{"compound": "MgSi₁₆O₃₂", "space_group": "P2/m", "system": "(001) surface", "method": "DFT (r2SCAN)", "surface formation energy [J/m2]": 0.73}
{"compound": "Al₃BC", "space_group": "P6₃cm", "system": "(101̄0) surface", "method": "DFT (r2SCAN)", "surface formation energy [J/m2]": 1.97}
{"compound": "AgBiOS", "space_group": "P4/nmm", "system": "(001) surface", "method": "r2SCAN+rVV10", "surface formation energy [J/m2]": 0.83}
{"compound": "Ti3AlC2", "space_group": "P63/mmc", "system": "(20-21) surface", "method": "DFT (PBEsol)", "surface formation energy [J/m2]": 2.38}